First-principles data

a-InGaZnO4 cooled at a rate of 270 × 10¹² K/s, In atom (bonded to 5 O; to 4 O without the defect; 2.63 Å from the defect) at interstitial H (charge -1; as a hydroxyl; nearest metals Zn at 2.2 Å, Zn at 2.3 Å, In at 2.5 Å, In at 2.6 Å and In at 2.7 Å) by DFT (r2SCAN) (remark: such values missed their lab check, which had only other elements; a learned potential made the glass; metals trap two of the electrons, and in HSE06 such forms are almost never as stable as charge +1; includes a lasting rearrangement of the glass) → quadrupole coupling C_Q of ¹¹⁵In 271 MHz, field-gradient asymmetry η 0.63
amorphous oxide with a metal composition of In:Ga:Zn = 5:1:3, In atom (bonded to 4 O at 2.02 to 2.18 Å), defect-free, melt-quenched sample 3 by LAK on r2SCAN geometries (remark: such values missed their lab check, which had only other elements; a learned potential made the glass) → quadrupole coupling C_Q of ¹¹⁵In -283 MHz